Computed values

Compound; System; Method; Remark; ¹⁷O quadrupole coupling C_Q (eQV_zz/h) [MHz]
InGaZnO4 in a low-density amorphous state at 5.24 g/cm³; "O atom (bonded to 1 In, 1 Ga and 1 Zn; to 1 In, 1 Ga and 2 Zn without the defect; 2.16 Å from the defect) at an O vacancy (charge 0; the missing O was bonded to 2 In and 1 Ga; nearest metals In at 1.7 Å, In at 1.8 Å, Ga at 2.2 Å, Ga at 2.9 Å and In at 3.4 Å)"; HSE06 on r²SCAN geometries; "such values missed their lab check; a learned potential made the glass; the sign means little, as η is near 1"; -3.35